Computed values

compound, symmetry, theory, atomic volume [Å3/atom]
Pt1 Sn1 Te6 Ti1, "Cm, #8", rev-vdW-DF2, 28.4
Ba1 O4 W2, "I4_1/amd, #141", r²SCAN, 12.9
Br2 K1 Tl1, "R-3m, #166", SevenNet-0 (machine-learned potential), 38.3
AuCuFe2O4, P-6m2, SCAN+rVV10, 11.6